Computed values

| Compound | Symmetry | Case | Theory | Remark | Result |
|---|---|---|---|---|---|
| Ba2InTaO6 | P4/mmm, No. 123 | under biaxial strain of -1% in the (110) plane | GGA-PBE | doubtful | hole mass (harmonic mean over directions) 0.639 m_e |
| NbZr2SiO8 | P-4m2, No. 115 | - | r²SCAN | doubtful | density of states within about 0.4 eV of the Fermi level 0.220 states/eV per atom |
| BeZn3Te4 | P3m1, No. 156 | +5.4% [1-100]/[0001] shear strain | LDA | - | energy relative to the unstrained cell 5.463 meV/atom; shear stress 1.271 GPa |
| Cr2Cu9Sb3 | Pm | - | GGA-PBE | - | magnetic moment 0.0 μB/atom |
| Sc2GeSiO7 | Cm, No. 8 | - | GGA-PBEsol | - | static dielectric constant 12 |
| HfZrTi2N4 | Pmmm | +0.8% biaxial strain in the (010) plane | GGA-PBEsol | - | volume 11 Å³/atom |
| ReNbTe4 | P3m1, No. 156 | at p = 6 GPa | RPBE | - | theoretical band gap 0.0 eV |
| MoVN2 | P4/mmm, No. 123 | at p = 20 GPa | r²SCAN | - | mean Fermi velocity 4.845 10⁵ m/s |